Simulation summary

Compound & Space group & System & Method & Result \\
\hline
InHf3N5 & No. 8 & - & r²SCAN & calculated least direct gap 1.81 eV \\
Na6WO6 & R-3 & (10-11) surface & r²SCAN & ionization energy 3.36 eV \\
Li2Pd2H & Cmce & (001) surface & GGA-PBEsol & surface energy 1.17 J/m2 \\
Ti3MoMn4 & No. 229 & - & r²SCAN & energy of formation -0.08 eV/atom \\